Simulation summary

crystal & system & theory & remark & result \\
\hline
hydroxylated monoclinic HfO2(-111), with 2.3 terminal OH and 2.3 bridging OH per nm² & reaction O-H* + Si(nPr)Cl3 → O-Si(nPr)Cl2* + HCl (first ligand exchange), 1.31 nm² cell & HSE06-D3(BJ)//r2SCAN+rVV10 & not checked against measurements & reaction energy from separated reactants to separated products -1.21 eV; E(separated products, best site found) − E(separated reactants) -1.37 eV; ΔE_rxn from the separated reactants to the adsorbed products, prior to desorption -1.86 eV; desorption energy E_des (gaseous product) 0.66 eV \\
the reaction Al(CH3)2F* → Al(CH3)2* + F* on Mo(110) & - & RPBE//rev-vdW-DF2 & this method puts whole depositions too far uphill; a pose with a barely broken bond is lower & reaction energy relative to isolated adsorbed species, without coadsorbate interactions 0.42 eV \\
hydroxylated α-cristobalite SiO2(101) with 4.9 single silanols per nm² & reaction O-SiH(NMe2)2* + O → O-SiH(NMe2)(NMeCH2)* + OH (hydrogen abstraction by a radical; following O-H* + SiH(NMe2)3 → O-SiH(NMe2)2* + HNMe2; the grafted Si is bonded to one O of the surface), 1.63 nm² cell & ωB97M-V//r2SCAN+rVV10 & not checked against measurements & reaction energy from separated reactants to separated products -0.43 eV; E(separated products, best site found) − E(separated reactants) -0.46 eV \\
bond scission of adsorbed RhH(CO)2 that gives Rh(CO)2* and H* on rhodium (111) & - & RPBE//rev-vdW-DF2 & this method puts whole depositions too far uphill & reaction energy relative to isolated adsorbed species, without coadsorbate interactions -0.12 eV \\
the reaction CHCHCHCHC(C)O* + O* → CCHCHCHC(C)O* + OH* on Ir(211) & - & RPBE//rev-vdW-DF2 & not checked against measurements & reaction energy relative to isolated adsorbed species, without coadsorbate interactions 0.24 eV \\
bare Ru(0001) & reaction CCTBA → Co2(CO)6* + C6H10* (CCTBA = dicobalt hexacarbonyl tert-butylacetylene), 1.01 nm² cell & optB88-vdW//r2SCAN+rVV10 & not checked against measurements; other bonds change too & E(adsorbed products) − E(separated reactants), with the surface annealed -6.28 eV \\
p-OSG (SiCOH) with 2 CH3 per 3 Si (cell composition Si27C18O45H54) & reaction Si-CH3 + H2 → Si-H + CH4 of one molecule with one Si-CH3 bond, at one 1.83 Å bond picked as typical, with the attacked Si bonded to 3 O and 1 C, and the leaving C to 3 H and 1 Si at angles of 110°, 110° and 112° to the bond & PBE0-D3(BJ) on r2SCAN+rVV10 geometries & the same calculation in r2SCAN+rVV10 missed its lab check on reaction energies; the glass is a bond-switching model & E_products − E_reactants (free molecule and empty glass as reactants, byproduct removed to the gas phase) -0.07 eV \\
H-precovered 4H-SiC(000-1) surface with bilayer steps, bare only where the reaction needs open sites & reaction N2(g) → N2* (addition to dangling bonds; one N atom bonds to each site) at an atom of a step's edge and the lower terrace's nearest (bare Si and bare C), 2.62 nm² cell & rev-vdW-DF2//r2SCAN+rVV10 & not checked against measurements & reaction energy relative to the separated reactants -0.82 eV \\
H–P bond scission of PH* to H* + P* over the Al/Ni termination of NiAl(110) & - & RPBE//rev-vdW-DF2 & not checked against measurements & reaction energy relative to isolated adsorbed species, without coadsorbate interactions -0.14 eV \\
surface step TaI5* + AlH2* → TaI4* + AlH2I* on the aluminum-terminated (110) face of Al3Ta & - & r2SCAN+rVV10//rev-vdW-DF2 & this method puts whole depositions too far uphill & reaction energy relative to isolated adsorbed species, without coadsorbate interactions -1.74 eV \\
clean Si(001)-(2×1) & reaction C2H4(g) → C2H4* (addition to dangling bonds; one C atom bonds to each site) at neighbouring atoms of two dimers in one row (bare Si and bare Si), 2.36 nm² cell & rev-vdW-DF2//r2SCAN+rVV10 & not checked against measurements; a state with two lone dangling bonds may have a lower, spin-polarized form & reaction energy relative to the separated reactants -1.82 eV \\
bond scission of adsorbed CCCHCO that gives CCHCC* and O* on copper (111) & - & optB88-vdW//rev-vdW-DF2 & not checked against measurements & reaction energy relative to isolated adsorbed species, without coadsorbate interactions 1.04 eV \\
amorphous Al2O3 with 7.2 OH per nm² & reaction OH* + CF3C2H4SH → C3H4F3S* + H2O, 1.11 nm² cell & HSE06-D3(BJ)//r2SCAN+rVV10 & not checked against measurements; one patch of a glass that a learned potential made; the slab has a lower form & reaction energy from the separated reactants to the adsorbed products -0.98 eV; reaction energy from the separated reactants to the separated products -0.12 eV; desorption energy E_des of the gas-phase product 0.85 eV \\
the reaction MoCl5* + Si* → MoCl4* + SiCl* on Si-terminated Mo3Si(110) & - & rev-vdW-DF2 & this method puts whole depositions too far uphill & reaction energy relative to isolated adsorbed species, without coadsorbate interactions -0.29 eV \\
dissociation of adsorbed CNH into adsorbed CN and H on Mo/Si-terminated tetragonal MoSi2(110) & - & r2SCAN+rVV10//rev-vdW-DF2 & not checked against measurements & reaction energy relative to isolated adsorbed species, without coadsorbate interactions 0.38 eV \\
reaction Ti(CH3CH(CH3)O)2* + H* → Ti(CH3CH(CH3)O)* + CH3CH(CH3)OH* on Al-terminated γ-TiAl(110) & - & rev-vdW-DF2 & this method puts whole depositions too far uphill & reaction energy relative to isolated adsorbed species, without coadsorbate interactions 2.01 eV \\
Cu2O(100) model of the Cu native oxide, with 5.6 bridging OH sites per nm² & reaction [C5H7O2]* + Ru(tmm)(CO)3 → [C5H7O2]Ru(tmm)(CO)2* + CO (Ru(tmm)(CO)3 = tricarbonyl(trimethylenemethane)ruthenium) at a full inhibitor layer of acetylacetone (enol) (bound by Hacac + OH* → C5H7O2* + H2O; 2.8 per nm²), less one molecule per cell,, 1.43 nm² cell & HSE06-D3(BJ)//r2SCAN+rVV10 & not checked against measurements & reaction energy from the separated reactants to the adsorbed products 1.15 eV \\
bond scission of adsorbed CH3N(C)CH2CN(CH3)CH3 that gives CH3N(C)CH2CN(CH2)CH3* and H* on nickel (111) & - & r2SCAN+rVV10//rev-vdW-DF2 & not checked against measurements & reaction energy relative to isolated adsorbed species, without coadsorbate interactions -0.01 eV \\
reaction C2* → 2 C* on Ni-terminated δ-Ni2Si(100) (axes b < a < c) & - & optB88-vdW//rev-vdW-DF2 & not checked against measurements & reaction energy relative to isolated adsorbed species, without coadsorbate interactions 1.23 eV \\
Si0.5Ge0.5(100)-(2×1), with one F on each dimer atom & etch step (*Ge)SiF3 + F(g) → *Ge• + SiF4(g) (F• breaking the last Si-Ge back bond, from the Si side; once the site has reacted with 2 F2), at a site where one Si atom starts bonded to F at 1.56, F at 1.59, F at 1.59, Ge at 2.36 Å, 1.22 nm² cell & HSE06-D3(BJ)//r2SCAN+rVV10 & not checked against measurements; one random arrangement of the alloy & reaction energy from the separated reactants to the separated products -4.20 eV \\
SiClCH3(a) → CH3(a) + SiCl(a) on the (110) face of CsCl-prototype RuSi terminated by both Ru and Si & - & RPBE//rev-vdW-DF2 & not checked against measurements & reaction energy relative to isolated adsorbed species, without coadsorbate interactions 0.79 eV \\
Al(acac)* → Al* + acac* on the Co(0001) surface & acac: acetylacetonate & optB88-vdW//rev-vdW-DF2 & this method puts whole depositions too far uphill & reaction energy relative to isolated adsorbed species, without coadsorbate interactions 1.45 eV \\
surface decomposition of CH3O* to CH3* + O* on the Si termination of TaSi2(10-12) & - & r2SCAN+rVV10//rev-vdW-DF2 & not checked against measurements; the surface itself rearranges & reaction energy relative to isolated adsorbed species, without coadsorbate interactions -1.36 eV \\
loss of one I atom from adsorbed AlI3 to the Al/Sc-terminated Al3Sc(111) surface, leaving AlI2* and I* & - & optB88-vdW//rev-vdW-DF2 & this method puts whole depositions too far uphill & reaction energy relative to isolated adsorbed species, without coadsorbate interactions -0.05 eV \\
amidinate ligand loss Al(Me-amd)(CH3)* → Al(CH3)* + Me-amd* on mixed Al/Ir-terminated IrAl(110) & Me-amd: N,N'-dimethylacetamidinate & r2SCAN+rVV10//rev-vdW-DF2 & this method puts whole depositions too far uphill & reaction energy relative to isolated adsorbed species, without coadsorbate interactions -0.21 eV \\
Si44O66 model of amorphous SiOₓ with x = 1.5 & reaction Si-Si + H2O → Si-OH + H-Si of one molecule with one Si-Si bond, mean over 2 typical bonds & rev-vdW-DF2 on r2SCAN+rVV10 geometries & the same calculation in r2SCAN+rVV10 missed its lab check on reaction energies; the glass is a bond-switching model; many such bonds gave no path & ΔE_rxn (vs. free molecule + empty glass, negative = favourable) -0.30 eV \\
a-MgSiO3 & reaction Si-O + NH3 → Si-NH2 + H-O of one molecule with one Si-O bond, at one 1.62 Å bond picked as typical, with the attacked Si bonded to 4 O, and the leaving O to 1 Si and 3 Mg at angles of 80°, 128° and 139° to the bond & PBE0-D3(BJ) on r2SCAN+rVV10 geometries & the same calculation in r2SCAN+rVV10 missed its lab check on reaction energies; a learned potential made the glass; other bonds change too; the search is unsure in glasses with a metal; includes a settling of the glass itself; counted from a lower form of the glass & ΔE_rxn (vs. free molecule + empty glass, negative = favourable) 1.56 eV \\
the reaction Al(Me-amd)* → Al* + Me-amd* on Al-terminated θ-CuAl2(001) precovered with 10.9 Al per nm² & 1.46 nm² cell, Me-amd: N,N'-dimethylacetamidinate & r2SCAN+rVV10//rev-vdW-DF2 & this method puts whole depositions too far uphill; the surface itself rearranges; an adsorbed state may be short-lived & reaction energy relative to isolated adsorbed species, without coadsorbate interactions -0.03 eV \\
bare W(110) & reaction Hf(NMe2)4 → C8H23HfN4* + H* (by C-H scission; Hf(NMe2)4 = tetrakis(dimethylamido)hafnium) at a full inhibitor layer of trimethoxy(propyl)silane (bound by Si(nPr)(OMe)3 → SiC5H13O2* + CH2O* + ½ H2; 2.0 per nm²), 1.48 nm² cell & rev-vdW-DF2//r2SCAN+rVV10 & not checked against measurements; the inhibitors move aside, over an unknown barrier & reaction energy from the separated reactants to the adsorbed products 0.01 eV \\
amorphous Si3N4 with 4.3 NH2 and 4.3 NH per nm² & reaction CF3COOH → O2CCF3* + H* (opening one of the surface's Si-N bonds), 1.16 nm² cell & rev-vdW-DF2//r2SCAN+rVV10 & not checked against measurements; its edge-sharing tetrahedra may be unusually reactive; one patch of a glass that a learned potential made; the slab has a lower form & reaction energy from the separated reactants to the adsorbed products -1.34 eV \\
loss of one H atom from adsorbed CH3NH to the Al/Co-terminated CoAl(110) surface, leaving CH3N* and H* & - & RPBE//rev-vdW-DF2 & not checked against measurements & reaction energy relative to isolated adsorbed species, without coadsorbate interactions -0.67 eV \\
reaction Ti(CH3CH(CH3)O)(CH3C(CH3)O)* → Ti(CH3CH(CH3)O)* + CH3C(CH3)O* on N/Ti-terminated TiN(100) & - & r2SCAN+rVV10//rev-vdW-DF2 & this method puts whole depositions too far uphill & reaction energy relative to isolated adsorbed species, without coadsorbate interactions 1.93 eV \\